Calculated properties

Q: What does DD-RSH-CAM give for substitutional Nb on the Al site in Al7BN8 in Cm (chemically ordered alloy, 4b site, 4 N neighbors, mean bond length 1.90 Å)?
A: The distance from the Nb atom to its nearest neighbour, N (charge -4) is 2.11 Å and the displacement of the Nb atom from the lattice site (charge -4) is 0.34 Å.

Q: What does DFT-HSE06 give for substitutional Nb on the Sc site in ordered Sc0.125Al0.875N in Cm (atomically ordered alloy)?
A: The distance from the Nb atom to its nearest neighbour, N (charge +2) is 1.92 Å, the displacement of the Nb atom from the lattice site (charge +2) is 0.01 Å, the distance from the Nb atom to its nearest neighbour, N (charge 0) is 2.03 Å, the displacement of the Nb atom from the lattice site (charge 0) is 0.22 Å, the distance from the Nb atom to its nearest neighbour, N (charge -1) is 2.06 Å and the displacement of the Nb atom from the lattice site (charge -1) is 0.22 Å.